DFT results

When Pd₃Ni₃GeSi₅ [#99] is calculated with DFT-r2SCAN, the bulk modulus is 166 GPa.